Calculated properties

r2SCAN gives FePd₄ in I4/m, #87 a formation energy of -0.12 eV per atom.

r2SCAN gives Ba₂NbO₄ in I4/mmm, #139 a magnetic moment of 0.00 μB per atom.